formula  space group  method  result
Pb2RuCl8  C2/m  r2SCAN+rVV10  chlorine 3p band centre (filled states only, valence band top at zero) -2.57 eV
Cs4YbSn3Se9  R3  r2SCAN+rVV10  tin 5s band centre (filled states only, valence band top at zero) -9.27 eV; electron occupation of the 5p subshell per tin atom 2.1; electron occupation of the 4p subshell per selenium atom 4.7; selenium 4p band centre (filled states only, valence band top at zero) -3.32 eV
K2ThBr6  P21/c  r2SCAN+rVV10  bromine 4p band centre (filled states only, valence band top at zero) -0.92 eV
tetragonal Tl₂Cu₂TiS₄  No. 132  DFT (r2SCAN)  titanium 3d band centre (filled states only, valence band top at zero) -2.74 eV; electron occupation of the 3p subshell per sulfur atom 4.7; sulfur 3p band centre (filled states only, valence band top at zero) -3.10 eV
monoclinic MnIn₂SnBr₆  No. 14  r2SCAN+U+rVV10  tin 5s band centre (filled states only, valence band top at zero) -5.27 eV; electron occupation of the 5p subshell per tin atom 1.4; electron occupation of the 4p subshell per bromine atom 5.4; bromine 4p band centre (filled states only, valence band top at zero) -2.61 eV
rhombohedral RbAgB₂Br₈  No. 148  r2SCAN+rVV10  bromine 4p band centre (filled states only, valence band top at zero) -2.14 eV
MnInTiTe3  P21/m  r2SCAN+rVV10  titanium 3d band centre (filled states only, valence band top at zero) -1.81 eV; electron occupation of the 5s subshell per tellurium atom 1.8; tellurium 5s band centre (filled states only, valence band top at zero) -11.38 eV; electron occupation of the 5p subshell per tellurium atom 4.6; tellurium 5p band centre (filled states only, valence band top at zero) -2.95 eV
monoclinic RbPuBrCl₃  No. 12  r2SCAN+U  bromine 4p band centre (filled states only, valence band top at zero) -2.18 eV; electron occupation of the 3p subshell per chlorine atom 5.5; chlorine 3p band centre (filled states only, valence band top at zero) -2.54 eV
orthorhombic Sr₂ScGaTe₅  No. 36  r2SCAN+rVV10  tellurium 5s band centre (filled states only, valence band top at zero) -10.50 eV; electron occupation of the 5p subshell per tellurium atom 4.8; tellurium 5p band centre (filled states only, valence band top at zero) -1.98 eV
rhombohedral Ba₃LaBiS₆  No. 167  r2SCAN+rVV10  bismuth 6s band centre (filled states only, valence band top at zero) -9.48 eV; electron occupation of the 6p subshell per bismuth atom 2.2; electron occupation of the 3p subshell per sulfur atom 5.1; sulfur 3p band centre (filled states only, valence band top at zero) -1.79 eV
LaSAt  R-3m  r2SCAN+rVV10  astatine 6p band centre (filled states only, valence band top at zero) -1.32 eV
monoclinic TlHgBr₅  No. 15  r2SCAN+rVV10  bromine 4p band centre (filled states only, valence band top at zero) -1.57 eV